DFT results

1. monoclinic HfZr<sub>3</sub>Mo<sub>2</sub>Si<sub>4</sub> [Cm]: r2SCAN ΔH<sub>f</sub> -0.84 eV per atom
2. monoclinic Pb<sub>4</sub>S<sub>3</sub>Te [C2/m]: HSE06 computed direct band gap 1.004 eV